Simulation summary

crystal & theory & remark & result \\
\hline
NaTmS$_{2}$(10$\bar{1}$4)/Si(100) & r2SCAN+rVV10 with HSE06 band edges & 4f levels left out & valence offset (film less substrate) -1.97 eV; conduction offset (film less substrate) 0.0827 eV \\
Nb(111) grown on BaAgSb(11$\bar{2}$0), coincidence cell 3 & r2SCAN+rVV10 & this method failed a lab check: work of separation & work of separation 2.11 J/m² \\